compound  symmetry  functional  direction-averaged hole mass [m0]
tetragonal InSn2Ta3O10  P4/mmm  r2SCAN, averaged at 300 K  0.60
monoclinic OsSbS  P21/c  r2SCAN, averaged at 300 K  0.92
Sr2Mg(BO3)2  C2/m  r2SCAN, averaged at 300 K  1.88
monoclinic copper germanium sulfide  -  r2SCAN+rVV10, averaged at 300 K  0.64